formula & space group & theory & result \\
\hline
Fe-Ir-Pt compound Fe2IrPt5 & Pbam, orthorhombic & r²SCAN & DOS at the Fermi level (SOC included) 0.67 per eV per atom; atomisation energy per atom including spin-orbit effects 5.40 eV per atom \\
Ta2PtSe7 & C2/m & r²SCAN+rVV10 & DOS at the Fermi level (SOC included) 0.11 per eV per atom \\
Nb-W-Rh compound Nb4W3Rh & Pmmm, orthorhombic & r²SCAN & DOS at the Fermi level (SOC included) 0.61 per eV per atom; atomisation energy per atom including spin-orbit effects 6.80 eV per atom \\
Pa2Se2S & R-3m, rhombohedral & r²SCAN+rVV10 & DOS at the Fermi level (SOC included) 0.83 per eV per atom \\
Y-Ga-Sn compound Y8GaSn2 & C2/m, monoclinic & r²SCAN & DOS at the Fermi level (SOC included) 0.85 per eV per atom \\
TaNiRu & Cm & r²SCAN & DOS at the Fermi level (SOC included) 0.63 per eV per atom; atomisation energy per atom including spin-orbit effects 6.37 eV per atom \\
HfTiB3 (hafnium titanium boride) & Cmcm, orthorhombic & r²SCAN & DOS at the Fermi level (SOC included) 0.35 per eV per atom; atomisation energy per atom including spin-orbit effects 6.79 eV per atom \\
LiPa2PuS4 (lithium protactinium plutonium sulfide) & P2/m, monoclinic & r²SCAN & DOS at the Fermi level (SOC included) 0.54 per eV per atom \\
La-Mg-Sn compound La3Mg4Sn4 & Immm, orthorhombic & r²SCAN & DOS at the Fermi level (SOC included) 0.40 per eV per atom \\
Fe-Pd-Pt compound Fe3Pd4Pt & Pmma, orthorhombic & r²SCAN & DOS at the Fermi level (SOC included) 0.45 per eV per atom \\
Ni-Pt-Al compound Ni2Pt6Al & C2/m, monoclinic & r²SCAN & DOS at the Fermi level (SOC included) 0.66 per eV per atom; atomisation energy per atom including spin-orbit effects 5.20 eV per atom \\
Y3Au2 & P4/mbm & r²SCAN & DOS at the Fermi level (SOC included) 1.04 per eV per atom \\
RhIrP (rhodium iridium phosphide) & F-43m, cubic & r²SCAN & DOS at the Fermi level (SOC included) 0.28 per eV per atom; atomisation energy per atom including spin-orbit effects 5.66 eV per atom \\
Mg-Pd-Sn compound MgPd4Sn5 & C2/m, monoclinic & r²SCAN & DOS at the Fermi level (SOC included) 0.35 per eV per atom \\
Mg6InSn12 & R-3 & r²SCAN & DOS at the Fermi level (SOC included) 0.46 per eV per atom \\
TlMgFe2Cl8 (thallium magnesium iron chloride) & P-1, triclinic & r²SCAN+U+rVV10 & DOS at the Fermi level (SOC included) 0.75 per eV per atom \\
BiMgFe2O6 & R3 & r²SCAN+U & DOS at the Fermi level (SOC included) 0.07 per eV per atom \\
SrMnIrP2 (strontium manganese iridium phosphide) & I-4m2, tetragonal & r²SCAN & DOS at the Fermi level (SOC included) 0.28 per eV per atom \\
Ca-La-Y-Bi compound CaLa2YBi4 & P2/m, monoclinic & r²SCAN+rVV10 & DOS at the Fermi level (SOC included) 0.41 per eV per atom \\
Tl2Cu2PaS4 & C2/m & r²SCAN & DOS at the Fermi level (SOC included) 0.31 per eV per atom \\
TaNb12Pd3 & Pmmm & r²SCAN & DOS at the Fermi level (SOC included) 1.05 per eV per atom \\
FeRhPdPt & I-4m2 & r²SCAN & DOS at the Fermi level (SOC included) 0.53 per eV per atom \\
Sr-Pt-Zn-Sn compound Sr2Pt4Zn3Sn & P-4m2, tetragonal & r²SCAN & DOS at the Fermi level (SOC included) 0.34 per eV per atom \\
Ba2Pd6SnSi (barium palladium tin silicide) & C2/m, monoclinic & r²SCAN & DOS at the Fermi level (SOC included) 0.42 per eV per atom \\
Sr-Pt-Ag compound Sr2Pt5Ag5 & Pmmm, orthorhombic & r²SCAN & DOS at the Fermi level (SOC included) 0.34 per eV per atom \\
V2Au3Sb4 & P63/mmc & r²SCAN & DOS at the Fermi level (SOC included) 0.38 per eV per atom \\
HfAl2Si (hafnium aluminum silicide) & Cmcm, orthorhombic & r²SCAN & DOS at the Fermi level (SOC included) 0.29 per eV per atom; atomisation energy per atom including spin-orbit effects 4.81 eV per atom \\
Ag4AuF & P4/mmm & r²SCAN & DOS at the Fermi level (SOC included) 0.20 per eV per atom \\
Pr-Cu-Sn compound PrCu2Sn2 & P4/nmm, tetragonal & r²SCAN & DOS at the Fermi level (SOC included) 0.33 per eV per atom \\
HfTiP2 & P-3m1 & r²SCAN & DOS at the Fermi level (SOC included) 0.32 per eV per atom; atomisation energy per atom including spin-orbit effects 5.73 eV per atom \\
Mn-Rh-Sn compound MnRh4Sn2 & R-3m, rhombohedral & r²SCAN & DOS at the Fermi level (SOC included) 0.36 per eV per atom \\
Sr2Au3Ga4Si2 (strontium gold gallium silicide) & Cmmm, orthorhombic & r²SCAN & DOS at the Fermi level (SOC included) 0.33 per eV per atom \\